Calculated properties

Crystal & Space group & Method & Remark & Formation energy [eV per atom] \\
\hline
ordered Cd0.2Zn0.8Se0.7S0.1Te0.2 & C2 & LDA & doubtful: it includes the strain energy of another functional's geometry & -0.49 \\
ZrTa2Si2 & P4/mbm & MACE-MPA-0 (machine-learned potential) & - & -0.61 \\
ordered Si0.5Ge0.4Sn0.1 & C2 & GGA-PBEsol & - & 0.03 \\
Sc6MnAs2 & P-62m & PET-OMat-S (machine-learned potential) & - & -0.70 \\